DFT results

BN (space group F-43m), Mg on B's site next to Si on B's site, charge +1, spin 1/2, about Cs symmetry, nucleus: B with 4 N at 1.54 to 1.56 Å, 1.54 Å from the atom with the most spin
functional: DFT-HSE06
remark: in a test radical the isotropic part was over 25% off the all-electron value
smallest-magnitude ¹¹B A-tensor principal component: -15.6 MHz
¹¹B principal hyperfine component A_2 (intermediate in magnitude): -19.0 MHz
largest-magnitude principal value of the ¹¹B hyperfine tensor: -22.1 MHz
core-polarization correction to the ¹¹B Fermi-contact hyperfine coupling: 1.08 MHz

amorphous phase of In-Ga-Zn-O with 3:2:1 cation stoichiometry, In atom (neighbours O at 2.08, 2.13, 2.22, 2.26, 2.27 and 2.58 Å; nearest metal In at 3.17 Å; 2.59 Å from the defect) at interstitial H (charge +1; as a hydroxyl; nearest metals Ga at 2.4 Å, Zn at 2.4 Å, Zn at 2.6 Å, In at 2.6 Å and In at 2.7 Å)
functional: HSE06 ΔSCF on r²SCAN geometries
remark: not checked against measurements; a learned potential made the glass; without the cell's charged background, about 0.2 eV higher per unit of positive charge
In 3d core-level shift (CLS) from the mean In binding energy in the pristine film: 0.29 eV

bixbyite diindium trioxide, vacancy–Mg defect pair (VO–MgIn), 6-fold O-coordinated In site, mean distance 2.19 Å, total magnetic moment 1 μB for q = +2 and 0 μB for q = +1, metastable configuration for q = +1
functional: DD-r²SCAN
remark: from an extrapolated curve; such values missed their lab check
reorganisation energy λ for q = +2, starting at the q = +1 equilibrium geometry: 1.03 eV
Huang-Rhys parameter for charge state +2, from the relaxed geometry of charge state +1: 32

monoclinic ZrO2 (space group P21/c), C on O's site, on the O site with 4 Zr neighbours at a mean 2.21 Å, net spin 1 μB at charge -1 and 0 μB at charge -2
functional: DFT-r2SCAN
remark: one charge is never the lowest (negative U); the host also self-traps holes; from an extrapolated curve; such barriers missed their lab check, and real ones can be far lower
height of the crossing point above the initial-state minimum in the configuration coordinate diagram, hole capture at q = -2: 0.54 eV

baddeleyite-type hafnium(IV) oxide, W–Ca defect pair (WHf–CaHf), charge -1, spin 1/2, about C1 symmetry, nucleus: O with 1 W at 2.14 Å and 3 Hf at 2.16 to 2.26 Å, 2.14 Å from the atom with the most spin
functional: DD-PBE0 on HSE06 geometries
isotropic part of the ¹⁷O hyperfine tensor: -0.76 MHz
axial component of the ¹⁷O hyperfine tensor, (A∥ − A_iso)/2: -3.77 MHz
C_Q(¹⁷O): -2.13 MHz
∫(ρ↑ − ρ↓) dV over the atom's Voronoi cell: 0.030 electrons

free-standing α-Al2O3(0001) slab (corundum, R-3c) with 7 cation layers, indexed on a 4.8 × 4.8 × 13.0 Å cell, 2×2 cell, bare, doped with 2 N for O and 1 O vacancy per 78 Å² cell, dopants in the middle layers
functional: one-shot HSE06 on r²SCAN+rVV10 orbitals and geometries
remark: not checked against measurements; the k-mesh can miss a band edge
ionisation energy (mean of both faces): 5.90 eV
depth of the conduction band minimum below the vacuum level, averaged over both faces: 1.97 eV
theoretical energy gap (counting any surface states): 3.93 eV

titanium(III) nitride (TiN) (space group Fm-3m, cubic), P interstitial (P_i), ground-state site, kick-out geometry with P on the N site, P neighbors: 6 Ti and 2 N, matrix N shifted off-lattice
functional: DFT-r2SCAN
nearest P–Ti separation: 2.28 Å
nearest P–N separation: 2.95 Å
P–vacancy distance (vacancy on the nearest ideal N site): 0.12 Å

amorphous SiO2 with 4.1 OH per nm², band of the O-H stretch of weakly hydrogen-bonded OH bonded to Si (mixed with the O-H stretch of hydrogen-bonded OH bonded to Si; one mode per cell) at the reacting site before the step O-H* + O-Si(nPr)Cl2* → (O)2Si(nPr)Cl* + HCl (earlier: Si(nPr)Cl3 binds at O-H and loses Cl as HCl), 1.5 nm² cell
functional: DFT-PBEsol
remark: not checked against measurements; one small patch, and a learned potential made the glass
out-of-plane IR intensity per cell: 2.6 km/mol

orthorhombic Sb2Se3 (space group Pnma), interstitial Ta
functional: r²SCAN+rVV10
remark: the guest may have taken a host atom's site; this charge state isn't settled
Bader charge on Ta for defect charge state q = +2: 1.67 e

Al2Ti (space group Cmmm, orthorhombic), vacancy–N defect pair (v_Al–N_i), V_Al on the 2b site, cell setting with a < b
functional: RPBE
remark: not checked against measurements
defect formation energy relative to the lowest-energy N site at the Al-rich limit where a native defect becomes spontaneous: 1.37 eV
defect formation energy relative to the lowest-energy N site at the Ti-rich limit where a native defect becomes spontaneous: 0.67 eV
relative formation energy of N (most stable site = 0) at chemical potentials midway between the two limits: 1.02 eV

Si2H6 on the Si-terminated tetragonal WSi2(112) surface at an initial F coverage of 16.9 atoms/nm², lateral cell area: 1.24 nm²
functional: r²SCAN+rVV10//rev-vdW-DF2
remark: the same calculation in rev-vdW-DF2 missed its lab check on clean surfaces; the surface itself rearranges; the layer rearranges into a lower form than its reference; the layer has a lower arrangement that the search missed; may include a further rebuilding of the surface
adsorption energy (negative values indicate binding): -0.34 eV
ΔΔE_ads vs. clean surface (positive = weaker binding): 0.04 eV

BH2 adsorbed on Rh(211) precovered with 10.3 B per nm², 1.07 nm² cell
functional: RPBE//rev-vdW-DF2
remark: the same calculation in rev-vdW-DF2 missed its lab check on clean surfaces
E_form using BH3 gas and H2 gas as references: -1.83 eV
ΔΔE_ads vs. clean surface (positive = weaker binding): 0.24 eV

2H-moly disulfide, vacancy–P defect pair (VMo–PS), 2H polytype, at the measured lattice, charge -3, C1 but nearly Cs symmetry, atom: the defect's P, with 1 S and 2 Mo as neighbours
functional: DFT-r2SCAN
remark: the structure may be metastable in r2SCAN
highest single-atom vibrational wavenumber with all other atoms frozen: 401 cm^-1
Einstein wavenumber along the intermediate principal axis (all other atoms fixed): 281 cm^-1
Einstein wavenumber along the softest principal axis (all other atoms fixed): 219 cm^-1

germanium monovacancy near the interface of HfO2 with the (001) face of germanium, at a depth of 7.5 Å in the Ge from interface 1, between its upper (001) surface and HfO2, site bound to 4 Ge
functional: DFT-HSE06
remark: one site in one model; one charge is only metastable; not converged with the cell's size; this method missed its lab check
vertical (Franck–Condon) transition level from charge state -2 to -3, above E_V of Ge: 0.81 eV
E_rel (q: -2 → -3, after the vertical transition): 0.11 eV
vertical (Franck–Condon) transition level from charge state -3 to -2, above E_V of Ge: 0.58 eV
E_rel (q: -3 → -2, after the vertical transition): 0.11 eV
configuration-coordinate difference ΔQ between the -2 and -3 charge states: 2.3 amu^½ Å

SiH3Cl adsorbed on Si-terminated Mo3Si(110) precovered with 17.0 O per nm², 1.35 nm² cell
functional: rev-vdW-DF2
remark: this method missed its lab check on clean surfaces; the surface itself rearranges; the layer rearranges into a lower form than its reference; it may split as it lands; the search may have missed a lower arrangement of the layer; may include a further rebuilding of the surface; it binds differently on the clean surface
ΔΔE_ads vs. clean surface (positive = weaker binding): 1.23 eV

iridium monosilicide (IrSi) (space group Pnma, orthorhombic), Cu-on-Si substitution (CuSi)
functional: PBEsol on r²SCAN geometries
remark: not checked against measurements
heat of solution of copper (references: bulk Cu and bulk Si): 2.63 eV